With r2SCAN+rVV10, we obtain for mercury incorporated on the gallium sublattice (Hg_Ga) (next to 4 As) in Al₃Ga₃P₄As₂ (space group P-4m2) (1 in 12) (remark: doubtful) a net spin moment of the cell of 0.331 μB and a largest spin moment on one atom of 0.042 μB. With vdW-DF2, we obtain for a neutral hydrogen vacancy (V_H) (site 2 of 3) in CoC₆N₆H₈O₂ (space group C2/m) (46-atom cell) (remark: doubtful: the moment doesn't fit the electron count, so bands are partly filled on this k-mesh) a net spin moment of the cell of 6.061 μB and a largest spin moment on one atom of 2.636 μB. Calculations on bismuth incorporated on the carbon sublattice (Bi_C) in AgNCO (space group P2₁/m) (1 in 8) with rVV10 (remark: doubtful: the cell isn't fully relaxed) yield a net spin moment of the cell of 1 μB and a largest spin moment on one atom of 0.546 μB. With r²SCAN, we obtain for germanium incorporated on the nitrogen sublattice (Ge_N) (site 2 of 3) in VBa₂N₃ (space group Cmce) (1 in 12) a net spin moment of the cell of 1 μB and a largest spin moment on one atom of 0.263 μB. Calculations on a neutral selenium vacancy (V_Se) (next to 3 Mo) in MoW₃Se₄Te₄ (space group P-6m2) (48-atom cell) with r2SCAN+rVV10 (remark: doubtful) yield a net spin moment of the cell of 0.117 μB and a largest spin moment on one atom of 0.029 μB. Calculations on manganese on a lattice site (Mn_Si) in lonsdaleite Si (1 in 72) with r²SCAN yield a net spin moment of the cell of 3.001 μB and a largest spin moment on one atom of 3.505 μB. With r2SCAN+D3(BJ), we obtain for a neutral P vacancy (site 3 of 6) in Ga2AlP3 (space group Cm) (36-atom cell) (remark: doubtful: the moment doesn't fit the electron count, so bands are partly filled on this k-mesh) a net spin moment of the cell of 0.667 μB and a largest spin moment on one atom of 0.063 μB. Calculations on Co substituting for Re in ReSTe (space group I-4m2) (1 in 8) with r²SCAN (remark: doubtful: the moment doesn't fit the electron count, so bands are partly filled on this k-mesh) yield a net spin moment of the cell of 1.333 μB and a largest spin moment on one atom of 1.427 μB.